Calculated properties

At the r2SCAN on r2SCAN+rVV10 geometries level, a Si atom (in C6H18N3Si; bonded to 3 N, and to Si of the surface) of reacted SiH(NMe2)3 (split into C6H18N3Si (on Si) and H (on Ni)) on clean NiSi(010) slab (Miller indices referred to the Pnma cell with b shortest) (surface concentration Γ = 0.89 nm⁻²) (remark: the thin slab distorts; the surface is metastable, as it has a lower form; other products may be lower) shows a Q_Bader of Si (ground state) of 1.97 e, a QTAIM charge of Si in the presence of the core hole, including the hole's charge of 1.60 e and an adsorbate Bader electron gain in the core-hole state (overstates charge transfer) of 0.85. According to r2SCAN+rVV10, SiCl₄ adsorbed on a fluorinated α-Al₂O₃(0001) surface bearing 5.1 terminal F/nm² and 5.1 bridging F/nm² (0.73 intact molecules per nm²) has a net Bader charge of the adsorbate of 0.03 e and a ΔE_vac on adsorption of -0.36 eV. According to r2SCAN + a Boltzmann size-effect model, B20 RhSi [P2₁3] ((001) surface orientation, in-plane transport direction orthogonal to [100], no grain boundaries, purely diffuse surface scattering) (remark: not checked against measurements; its bulk resistivity comes from a calculation that missed its lab check; leaves out conduction by topological surface states) has a line resistivity at 295 K (5 nm CD, aspect ratio 1) of 218 uOhm cm, a line resistivity at 295 K (10 nm CD, aspect ratio 1) of 148 uOhm cm and a line resistivity at 295 K (20 nm CD, aspect ratio 1) of 108 uOhm cm. At the transition-state theory on r2SCAN+rVV10 level, MoO2Cl2 adsorbed on a full inhibitor layer of butanethiol (bound by BuSH → C4H9S* + H*; 0.7 per nm²) on amorphous SiO₂ dried to 1.4 free OH per nm², with strained Si atoms exposed (A = 1.45 nm² per cell) (remark: not checked against measurements; one patch of a glass that a learned potential made; the slab has a lower form; with estimated vibrations) shows a molecular desorption activation energy from the local Arrhenius slope at 400 °C of 0.59 eV, a log10(A_des / s⁻¹) for molecular desorption at 400 °C of 16.4, a log10 k_des (k_des in s⁻¹) for desorption of the intact molecule at 250 °C of 10.7, a log10 k_des (k_des in s⁻¹) for desorption of the intact molecule at 400 °C of 12.0 and a log10 k_des (k_des in s⁻¹) for desorption of the intact molecule at 550 °C of 12.8.